Q: What does r2SCAN, with independent particles give for Sc3TaC3O [R3m]?
A: The k (film, λ = 248 nm) is 1.61 and the thin-film refractive index (n) at λ = 248 nm is 2.54.

Q: What does r2SCAN+rVV10, with independent particles give for Hf2VB6 [P6/mmm]?
A: The k (film, λ = 248 nm) is 1.97 and the thin-film refractive index (n) at λ = 248 nm is 2.34.

Q: What does r2SCAN+U with the gap of HSE06, with independent particles give for Ti2GeO6 [P42/mnm]?
A: The k (film, λ = 248 nm) is 1.11 and the thin-film refractive index (n) at λ = 248 nm is 3.14.

Task: estimate the r2SCAN, with independent particles result for CuPdO2 [Pmmm].
Answer: k (film, λ = 248 nm) 1.00 and thin-film refractive index (n) at λ = 248 nm 2.30

Task: estimate the r2SCAN with the gap of HSE06, with independent particles result for SrBi4Ta2O11Te [Pmc21].
Answer: k (film, λ = 248 nm) 1.48 and thin-film refractive index (n) at λ = 248 nm 2.70

Task: estimate the r2SCAN with the gap of HSE06, with independent particles result for Ca2LaBiTe2 [P-3m1].
Answer: k (film, λ = 248 nm) 1.95 and thin-film refractive index (n) at λ = 248 nm 2.52

Q: What does r2SCAN with the gap of HSE06, with independent particles give for Li8Mg3CdSi4Te16 [P-4]?
A: The k (film, λ = 248 nm) is 1.55 and the thin-film refractive index (n) at λ = 248 nm is 2.77.

Q: What does r2SCAN with the gap of HSE06, with independent particles give for AgCdGaTeSe2 [C2221]?
A: The k (film, λ = 248 nm) is 1.45 and the thin-film refractive index (n) at λ = 248 nm is 2.77.

Q: What does r2SCAN+rVV10 with the gap of HSE06, with independent particles give for La2Bi12O14(TeO3)4TeSe2 [Fmm2]?
A: The k (film, λ = 248 nm) is 1.58 and the thin-film refractive index (n) at λ = 248 nm is 2.75.

Q: What does r2SCAN with the gap of HSE06, with independent particles give for La5Si3O13 [P63/m]?
A: The k (film, λ = 248 nm) is 0.01 and the thin-film refractive index (n) at λ = 248 nm is 2.02.

Task: estimate the r2SCAN with the gap of HSE06, with independent particles result for UO3 [Pm-3m].
Answer: k (film, λ = 248 nm) 1.47 and thin-film refractive index (n) at λ = 248 nm 2.52

Q: What does r2SCAN with the gap of HSE06, with independent particles give for tetragonal PbTiO3 [P4mm]?
A: The k (film, λ = 248 nm) is 0.83 and the thin-film refractive index (n) at λ = 248 nm is 3.17.

Task: estimate the r2SCAN+rVV10 with the gap of HSE06, with independent particles result for Bi14O14(TeO3)4Te3 [Fmm2].
Answer: k (film, λ = 248 nm) 1.70 and thin-film refractive index (n) at λ = 248 nm 2.58

Task: estimate the r2SCAN, with independent particles result for BaOs2P2 [I4/mmm].
Answer: k (film, λ = 248 nm) 1.33 and thin-film refractive index (n) at λ = 248 nm 2.36

Task: estimate the r2SCAN, with independent particles result for Re2RuB6 [Cmcm].
Answer: k (film, λ = 248 nm) 2.34 and thin-film refractive index (n) at λ = 248 nm 3.18

Task: estimate the r2SCAN with the gap of HSE06, with independent particles result for CaLaAgS3 [Pnma].
Answer: k (film, λ = 248 nm) 1.44 and thin-film refractive index (n) at λ = 248 nm 2.91